Compound & Symmetry & Method & μ_0M [T] & Degree of spin polarisation at the Fermi energy [%] \\
\hline
Cr3AlC & Pm-3m & DFT-r2SCAN & 1.33 & -24 \\
monoclinic Sc8RhZn2 & C2/m, No. 12 & DFT-r2SCAN & 0.074 & 6 \\